{"formula": "monoclinic RhSi(001) slab", "sg": "#14", "case": "10.2 Å thin film", "xc": "PBEsol", "E_vac − E_F [eV]": 4.9}
{"formula": "ZrPtGe2", "sg": "Pmn21", "case": "(100) surface, 8.2 Å film", "xc": "PBE", "N(E) within ~0.2 eV of E_F [states/eV per atom]": 0.533}
{"formula": "monoclinic ZnIn2Te3Se", "sg": "#8", "xc": "PBE", "remark": "doubtful: it includes the strain energy of another functional's geometry", "formation energy referenced to the I-42m phases of ZnIn2Se4 and ZnIn2Te4 [meV/atom]": 6.310}
{"formula": "PtTe", "sg": "P63/mmc", "case": "(10-10) surface, 7.3 Å film", "xc": "r²SCAN", "remark": "doubtful: it includes the strain energy of another functional's geometry", "E_surf [J/m2]": 0.3}